Simulation summary

DFT (r2SCAN) run on Al₃Sc (Pm-3m, No. 221), Ru diffusion by exchange with a vacancy, Al-site substitutional–vacancy pair, vacancy also on the Al site (remark: not checked against measurements; activation energies built on it missed their lab check) finished: migration barrier (in all three dimensions) = 2.03 eV, top of the highest hop in which the guest moves (above the lowest guest-vacancy pair) = 2.03 eV
DFT (r2SCAN) run on Ge, V_{Ge}-mediated Te_{Ge} diffusion, path: the lowest for long-range travel, charge -2 finished: migration barrier = 1.34 eV
DFT (PBEsol) run on the Si adatom on Si/Zr-terminated CrB-type ZrSi(001), ideal cut (remark: the same calculation in r2SCAN missed its lab check on pure metals' adatoms; this ideal face wouldn't be stable in equilibrium) finished: migration barrier (along [100]) = 1.16 eV, migration barrier (across [100]) = 2.20 eV
RPBE on r2SCAN geometries run on ZrN (Fm-3m, No. 225), Na hopping between interstitial positions (remark: not checked against measurements) finished: migration barrier (in all three dimensions) = 1.13 eV, solution energy at the highest saddle (against bulk Na) = 9.90 eV
hybrid DFT (HSE06) run on baddeleyite-type HfO₂, Mo hopping between interstitial positions, path: the lowest for long-range travel along one line, charge +2 (remark: not checked against measurements) finished: migration barrier = 2.81 eV
DFT (PBEsol) run on BN (F-43m, No. 216), V_{N}-mediated As_{N} diffusion, path: the lowest for long-range travel, charge +1 (remark: not checked against measurements) finished: migration barrier = 6.87 eV, migration volume (positive if pressure raises the barrier) = 3.6 Å³, slope of the migration barrier with tensile biaxial strain in the (001) plane (minimum over orientations) = -368 meV/%, slope of the migration barrier with tensile biaxial strain in the (001) plane (maximum over orientations) = 232 meV/%, slope of the migration barrier with tensile strain under uniaxial stress along [110] (minimum over orientations) = -246 meV/%, slope of the migration barrier with tensile strain under uniaxial stress along [110] (maximum over orientations) = 139 meV/%
DFT (PBEsol) run on MnP-type NiSi, V_{Ni}-mediated Ru_{Ni} diffusion, path: the lowest for long-range travel along one line (remark: not checked against measurements) finished: migration barrier = 2.90 eV
DFT (PBEsol) run on GaN, Be hopping between interstitial positions, path: the lowest for long-range travel within one plane, charge +2 (remark: not checked against measurements) finished: migration barrier = 0.76 eV
DFT (r2SCAN) run on W, O hopping between interstitial positions, path: the lowest for long-range travel finished: migration barrier = 0.16 eV
PBEsol on r2SCAN geometries run on Ti (P6₃/mmc, No. 194), Al diffusion by exchange with a vacancy, Ti-site substitutional–vacancy pair, vacancy also on the Ti site (remark: not checked against measurements) finished: migration barrier (within the (001) plane) = 0.86 eV, upper bound on the migration barrier (in all three dimensions) = 1.00 eV, top of the highest hop in which the guest moves (above the lowest guest-vacancy pair) = 0.86 eV, solute-vacancy binding energy (positive if they attract) = 0.03 eV
DFT (r2SCAN) run on LuSi (Cmcm, No. 63), lutetium–silicon divacancy (remark: this method missed its lab check on diffusion in compounds) finished: migration barrier (along c) = 1.39 eV, activation energy of diffusion, formation plus migration (along c, stoichiometric crystal at 300 °C) = 4.86 eV
PBEsol on r2SCAN geometries run on Ta4N3 (I4/mmm), Ni migration by the interstitial mechanism, an ordered alloy (remark: not checked against measurements; a lower path may be missing) finished: migration barrier (within the (001) plane) = 4.37 eV, upper bound on the migration barrier (in all three dimensions) = 4.55 eV, solution energy at the highest saddle (against bulk Ni) = 6.57 eV
DFT (PBEsol) run on the Ca adatom on Ca-terminated CrB-type CaSi(110), ideal cut, lowest-energy termination (remark: the same calculation in r2SCAN missed its lab check on pure metals' adatoms; this ideal face wouldn't be stable in equilibrium) finished: migration barrier (along [001]) = 0.76 eV, activation energy of diffusion, formation plus migration (along [001], stoichiometric crystal at 300 °C) = 0.93 eV, migration barrier (across [001]) = 0.82 eV, activation energy of diffusion, formation plus migration (across [001], stoichiometric crystal at 300 °C) = 0.98 eV
PBEsol on r2SCAN geometries run on RuAl (Pm-3m, No. 221), Au diffusion by exchange with a vacancy, Ru-site substitutional–vacancy pair, vacancy also on the Ru site (remark: not checked against measurements; an upper bound; activation energies built on it missed their lab check) finished: migration barrier (in all three dimensions) = 2.55 eV, top of the highest hop in which the guest moves (above the lowest guest-vacancy pair) = 2.11 eV
DFT (r2SCAN) run on diffusion of the Ni self-interstitial along the metastable form of the coincidence interface of NiAl(110) with N-terminated wurtzite AlN(000-1), coincidence-site match of 8:11 surface cells, θ = 12.4°, AlN strain 3.7%, -2.7% (remark: this method missed its lab check; an idealized interface; the defect's lowest form includes an antisite, and might come apart; a path might leave an antisite behind; may depend on the cell's width; the clean interface may be only metastable) finished: migration barrier (along [001]) = 2.22 eV, migration barrier in the easiest direction minus the bulk's = 0.61 eV, migration barrier in the easiest direction minus the bulk's, plus the segregation energy = -3.11 eV
PBEsol on r2SCAN geometries run on TiSi2 (Fddd), Ge migration by the vacancy mechanism, on Si's site, paired with a vacancy of Si, axes a < b < c (remark: not checked against measurements; activation energies built on it missed their lab check) finished: migration barrier (within the (001) plane) = 0.67 eV, upper bound on the migration barrier (in all three dimensions) = 0.79 eV, top of the highest hop in which the guest moves (above the lowest guest-vacancy pair) = 0.51 eV
DFT (PBEsol) run on diffusion of the Ni vacancy along the Σ3 (111)[1-10] symmetric tilt grain boundary in fluorite NiSi2 (remark: not checked against measurements) finished: migration barrier (along [1-10]) = 1.71 eV, migration barrier (along [11-2]) = 1.71 eV, migration barrier in the easiest direction minus the bulk's = -0.44 eV, migration barrier in the easiest direction minus the bulk's, plus the segregation energy = -0.53 eV
RPBE on r2SCAN geometries run on Mo₂N (I4₁/amd, No. 141), Ta diffusion by exchange with a vacancy, Mo-site substitutional–vacancy pair, vacancy also on the Mo site (remark: not checked against measurements; the host's order may not be its lowest; the perfect host can distort, which makes this less sure; the ideal crystal is unstable in this method; a lower path may be missing; activation energies built on it missed their lab check) finished: migration barrier (along [100]) = 2.52 eV, top of the highest hop in which the guest moves (above the lowest guest-vacancy pair) = 2.02 eV
optB86b-vdW on r2SCAN geometries run on Re (P6₃/mmc, No. 194), Co diffusion by exchange with a vacancy, Re-site substitutional–vacancy pair, vacancy also on the Re site (remark: not checked against measurements) finished: migration barrier (along [001]) = 1.96 eV, upper bound on the migration barrier (in all three dimensions) = 2.03 eV, top of the highest hop in which the guest moves (above the lowest guest-vacancy pair) = 2.03 eV, solute-vacancy binding energy (positive if they attract) = 0.08 eV
rev-vdW-DF2 run on diffusion of the Co self-interstitial along the coincidence interface of B20 CoSi(001) with two sheets of graphene, lattice-matched at 4:15 surface cells with a 15° twist, mismatch strain of 0.8% and -3% taken up by graphene (remark: the same calculation in r2SCAN missed its lab check; an idealized interface; not relaxed in its magnetic state; a lower path may exist; the interface was relaxed in a higher electronic state) finished: migration barrier (along [010]) = 0.86 eV, migration barrier in the easiest direction minus the bulk's = -0.36 eV, migration barrier in the easiest direction minus the bulk's, plus the segregation energy = -4.24 eV
DFT (r2SCAN) run on Nb₄N₃ (I4/mmm, No. 139), Co diffusion by exchange with a vacancy, Nb-site substitutional–vacancy pair, vacancy also on the Nb site (remark: not checked against measurements; a lower path may be missing; activation energies built on it missed their lab check) finished: migration barrier (within the (001) plane) = 3.49 eV, upper bound on the migration barrier (in all three dimensions) = 3.62 eV, top of the highest hop in which the guest moves (above the lowest guest-vacancy pair) = 1.17 eV
DFT (r2SCAN) run on Rh₂Si (Pnma, No. 62), interstitial Rh (remark: this method missed its lab check on diffusion in compounds) finished: migration barrier (along a) = 0.57 eV, activation energy of diffusion, formation plus migration (along a, stoichiometric crystal at 300 °C) = 4.70 eV, migration barrier (along b) = 0.33 eV, activation energy of diffusion, formation plus migration (along b, stoichiometric crystal at 300 °C) = 4.46 eV, migration barrier (along c) = 0.55 eV, activation energy of diffusion, formation plus migration (along c, stoichiometric crystal at 300 °C) = 4.68 eV
PBEsol on r2SCAN geometries run on CoSi2 (Fm-3m), Mn migration by the interstitial mechanism (remark: not checked against measurements) finished: migration barrier (in all three dimensions) = 2.99 eV, solution energy at the highest saddle (against bulk Mn) = 2.24 eV
PBEsol on r2SCAN geometries run on Ta₂N (P-31m, No. 162), Au hopping between interstitial positions (remark: not checked against measurements) finished: migration barrier (within the (001) plane) = 1.46 eV, migration barrier (in all three dimensions) = 2.69 eV, solution energy at the highest saddle (against bulk Au) = 8.73 eV
RPBE run on single Al vacancy at the Al-terminated NiAl(210) surface (CsCl type), most stable termination, unreconstructed (remark: the same calculation in r2SCAN missed its lab check on pure metals' adatoms) finished: migration barrier (along [001]) = 0.96 eV, activation energy of diffusion, formation plus migration (along [001], stoichiometric crystal at 300 °C) = 1.27 eV, migration barrier (across [001]) = 2.06 eV, activation energy of diffusion, formation plus migration (across [001], stoichiometric crystal at 300 °C) = 2.37 eV
DFT (PBEsol) run on MgO, Ge hopping between interstitial positions, path: the lowest for long-range travel within one plane, charge 0 (remark: not checked against measurements) finished: migration barrier = 0.35 eV, migration volume (positive if pressure raises the barrier) = 1.3 Å³, slope of the migration barrier with tensile biaxial strain in the (001) plane (minimum over orientations) = -168 meV/%, slope of the migration barrier with tensile biaxial strain in the (001) plane (maximum over orientations) = 58 meV/%, slope of the migration barrier with tensile strain under uniaxial stress along [110] (minimum over orientations) = -110 meV/%, slope of the migration barrier with tensile strain under uniaxial stress along [110] (maximum over orientations) = 115 meV/%
hybrid DFT (HSE06) run on Si, B hopping between interstitial positions, path: the lowest for long-range travel, charge +1 finished: migration barrier = 0.76 eV
DFT (r2SCAN) run on Ru vacancy on Ru/Si-terminated Pnma Ru2Si(010), non-reconstructed surface (remark: this method missed its lab check on pure metals' adatoms; a lower path may exist; may include the magnetism of the slab's underside; uses lower magnetic states in which it wasn't relaxed; this ideal face wouldn't be stable in equilibrium) finished: migration barrier (along [100]) = 1.55 eV, activation energy of diffusion, formation plus migration (along [100], stoichiometric crystal at 300 °C) = 2.30 eV, migration barrier (across [100]) = 2.22 eV, activation energy of diffusion, formation plus migration (across [100], stoichiometric crystal at 300 °C) = 2.98 eV, migration barrier counted from the lowest metastable state on its path (across [100]) = 2.12 eV
DFT (PBEsol) run on bixbyite In₂O₃, Ag hopping between interstitial positions, path: the lowest for long-range travel, charge +1 (remark: not checked against measurements) finished: migration barrier = 1.11 eV, migration volume (positive if pressure raises the barrier) = 4.0 Å³, slope of the migration barrier with tensile biaxial strain in the (001) plane (minimum over orientations) = -80 meV/%, slope of the migration barrier with tensile biaxial strain in the (001) plane (maximum over orientations) = 5 meV/%, slope of the migration barrier with tensile strain under uniaxial stress along [110] (minimum over orientations) = -31 meV/%, slope of the migration barrier with tensile strain under uniaxial stress along [110] (maximum over orientations) = 35 meV/%
RPBE run on Al, V_{Al}-mediated Ta_{Al} diffusion, path: the lowest for long-range travel finished: migration barrier = 2.05 eV
RPBE on r2SCAN geometries run on Ti₃SiC₂ (P6₃/mmc, No. 194), Co diffusion by exchange with a vacancy, Si-site substitutional–vacancy pair, vacancy also on the Si site (remark: not checked against measurements; a lower path may be missing; activation energies built on it missed their lab check) finished: migration barrier (within the (001) plane) = 0.80 eV, top of the highest hop in which the guest moves (above the lowest guest-vacancy pair) = 0.56 eV
DFT (PBEsol) run on Al₃Hf (I4/mmm, No. 139), missing Al atom, D0_22 structure (remark: the same calculation in r2SCAN missed its lab check on diffusion in compounds) finished: migration barrier (in the basal plane) = 1.06 eV, activation energy of diffusion, formation plus migration (in the basal plane, stoichiometric crystal at 300 °C) = 3.31 eV, migration barrier (along c) = 1.16 eV, activation energy of diffusion, formation plus migration (along c, stoichiometric crystal at 300 °C) = 3.40 eV